Simulation summary

Compound	Symmetry	System	Functional	Remark	Result
cubic Y2O3	Ia-3	Al on Y's site next to Hf on Y's site, charge 0, spin 1/2, on the Y site with 6 O at a mean 2.28 Å and the Y site with 6 O at a mean 2.28 Å, about C1 symmetry, nucleus: O with 4 Y at 2.23 to 2.31 Å, 4.09 Å from the atom with the most spin	PBEsol on HSE06 geometries	-	isotropic ¹⁷O hyperfine coupling a -19.2 MHz; axial ¹⁷O hyperfine coupling b (A∥ = a + 2b) -3.55 MHz; net spin on the atom (in its Voronoi cell) 0.069 electrons
HfO2	Pca21	Mg on Hf's site next to Ta on Hf's site, charge -2, spin 1/2, about C1 symmetry, nucleus: O with 1 Ta at 2.03 Å and 2 Hf at 2.11 to 2.15 Å, 2.03 Å from the atom with the most spin	DD-PBE0 on HSE06 geometries	the electron may be partly the host's own	isotropic ¹⁷O hyperfine coupling a 3.52 MHz; axial ¹⁷O hyperfine coupling b (A∥ = a + 2b) -4.37 MHz; quadrupole coupling eQVzz/h of ¹⁷O 2.49 MHz; net spin on the atom (in its Voronoi cell) 0.045 electrons
hafnium zirconate	Pc	silver atom occupying a hafnium lattice site, polar orthorhombic phase, Hf and Zr in alternate (001) planes, charge -2, spin 1/2, about C1 symmetry, nucleus: O with 1 Hf at 2.12 Å, 2 Zr at 2.14 to 2.21 Å and 1 Ag at 2.28 Å, 2.28 Å from the atom with the most spin	DD-PBE0 on HSE06 geometries	-	isotropic ¹⁷O hyperfine coupling a -37.6 MHz; axial ¹⁷O hyperfine coupling b (A∥ = a + 2b) -16.1 MHz; quadrupole coupling eQVzz/h of ¹⁷O -0.90 MHz; net spin on the atom (in its Voronoi cell) 0.094 electrons
rutile GeO2	P42/mnm	Au on Ge's site, charge 0, spin 1/2, about C2h symmetry, nucleus: O with 3 Ge at 1.88 to 1.90 Å, 4.34 Å from the atom with the most spin, mean of 2 alike	r²SCAN on HSE06 geometries	in a test radical the isotropic part was over 25% off the all-electron value	isotropic ¹⁷O hyperfine coupling a -7.54 MHz; axial ¹⁷O hyperfine coupling b (A∥ = a + 2b) -0.97 MHz